CrGaSe3 (P2_1/m, No. 11), two-dimensional structure, 2 layers; rVV10; valence band maximum below the vacuum level 5.54 eV
Ba2GeO2Te2 (P2_1/m, No. 11), (010) surface, 15.9 Å film; PBEsol; valence band maximum below the vacuum level 4.84 eV
CdZn4Se2Te3 (Cm, No. 8), (010) surface, 8.5 Å film; optB88-vdW; valence band maximum below the vacuum level 5.56 eV
SrMg2CrN4 (Pmn2_1, No. 31), (110) surface, 8.8 Å film; r2SCAN; valence band maximum below the vacuum level 2.85 eV
Bi5SbS4Te5 (Cm, No. 8), two-dimensional structure, 1 layer; r²SCAN+D3(BJ); valence band maximum below the vacuum level 5.95 eV
Li2O (P4_2/mnm, No. 136), (001) surface, 9.2 Å film; PBEsol; valence band maximum below the vacuum level 4.86 eV
BaCu2Sb2Se6 (P-1, No. 2), (010) surface, 20.4 Å film; LDA; valence band maximum below the vacuum level 5.26 eV
Ba2Ag2S2Se (C2/m, No. 12), (001) surface, 17.8 Å film; HSE06; valence band maximum below the vacuum level 4.83 eV
TiSn4Se10 (C2/m, No. 12), two-dimensional structure, 2 layers; HSE06+D3; valence band maximum below the vacuum level 6.30 eV
Sn2PtS6, sheet; HSE12; valence band maximum below the vacuum level 7.21 eV
UPO4Cl (Cmcm, No. 63), (001) surface, 3.5 Å film; PBEsol; valence band maximum below the vacuum level 4.85 eV
In2Ga2AlN5 (C2, No. 5), (100) surface, 3.7 Å film; HSE06; valence band maximum below the vacuum level 5.58 eV
Cu2SiS2Se (Imm2), (010) surface, 11.0 Å film; PBEsol; valence band maximum below the vacuum level 4.57 eV
Sn4TeS7 (P3m1, No. 156), two-dimensional structure, 1 layer; LDA (remark: doubtful); valence band maximum below the vacuum level 6.39 eV
HgSe (Pmn21), (100) surface, 7.9 Å film; sX-LDA (remark: doubtful: a label or description may not fit the structure that was computed); valence band maximum below the vacuum level 5.74 eV [expt.: HgSe (F-43m): ionisation energy 5.8 eV (photoelectric threshold)]
RbAgHgTe2 (C2/m, No. 12), (100) surface, 13.7 Å film; r2SCAN; valence band maximum below the vacuum level 4.09 eV